DFT results

1. PH₃ on Al-terminated Ni₂Al₃(101̄1): detailed balance with unit sticking on RPBE//rev-vdW-DF2 (remark: the same calculation in rev-vdW-DF2 missed its lab check on binding energies) base-10 logarithm of the desorption rate constant in s⁻¹ at 200 °C 12.1, base-10 logarithm of the desorption rate constant in s⁻¹ at 300 °C 12.5, base-10 logarithm of the desorption rate constant in s⁻¹ at 400 °C 12.8
2. ZrBr₄ adsorbate on D0₂₃-type ZrAl₃(110), Al termination: detailed balance with unit sticking on r²SCAN+rVV10//rev-vdW-DF2 (remark: the same calculation in rev-vdW-DF2 missed its lab check on binding energies) base-10 logarithm of the desorption rate constant in s⁻¹ at 200 °C -10.0, base-10 logarithm of the desorption rate constant in s⁻¹ at 300 °C -5.2, base-10 logarithm of the desorption rate constant in s⁻¹ at 400 °C -1.9